DFT results

A surface Ti atom (bonded to 5 O, and to N of the adsorbate; 0.8 Å below the adsorbate-free surface's top heavy atom) beside intact adsorbed aniline on bare anatase TiO2(101) (coverage 0.86 per nm²) was studied in r²SCAN ΔSCF on r²SCAN+rVV10 geometries (remark: less sure for a transition metal in a compound), where its initial-state component of the Ti 2p3/2 binding energy shift with respect to the substrate line equals -0.25 eV.